DFT results

an isolated pair of neutral Ge and Kr atoms, lowest electronic state found, relative to the separate atoms
functional: scalar-relativistic LDA
remark: not checked against measurements
interatomic potential energy U(r) at r = 0.6 Å: 1045.0 eV
interatomic potential energy U(r) at r = 0.7 Å: 579.8 eV
interatomic potential energy U(r) at r = 0.8 Å: 338.5 eV
interatomic potential energy U(r) at r = 0.9 Å: 209.8 eV
interatomic potential energy U(r) at r = 1 Å: 136.0 eV
interatomic potential energy U(r) at r = 1.1 Å: 90.42 eV

isolated neutral Ca–In atom pair, lowest-energy state found, with respect to the isolated atoms
functional: scalar-relativistic Hartree-Fock
remark: not checked against measurements
interatomic potential energy U(r) at r = 0.6 Å: 1007.1 eV
interatomic potential energy U(r) at r = 0.7 Å: 586.2 eV
interatomic potential energy U(r) at r = 0.8 Å: 357.7 eV
interatomic potential energy U(r) at r = 0.9 Å: 230.5 eV
interatomic potential energy U(r) at r = 1 Å: 154.9 eV
interatomic potential energy U(r) at r = 1.1 Å: 106.9 eV

isolated neutral H–Na atom pair, lowest-energy state found, with respect to the isolated atoms
functional: scalar-relativistic MP2
remark: not checked against measurements
interatomic potential energy U(r) at r = 0.25 Å: 182.1 eV
interatomic potential energy U(r) at r = 0.3 Å: 120.2 eV
interatomic potential energy U(r) at r = 0.35 Å: 82.57 eV
interatomic potential energy U(r) at r = 0.4 Å: 58.87 eV
interatomic potential energy U(r) at r = 0.45 Å: 43.49 eV
interatomic potential energy U(r) at r = 0.5 Å: 33.22 eV

an isolated pair of neutral Y and Zr atoms, lowest electronic state found, relative to the separate atoms
functional: scalar-relativistic MP2
remark: not checked against measurements
interatomic potential energy U(r) at r = 1 Å: 201.4 eV
interatomic potential energy U(r) at r = 1.1 Å: 130.8 eV
interatomic potential energy U(r) at r = 1.2 Å: 84.71 eV
interatomic potential energy U(r) at r = 1.3 Å: 54.86 eV
interatomic potential energy U(r) at r = 1.4 Å: 35.06 eV
interatomic potential energy U(r) at r = 1.5 Å: 21.88 eV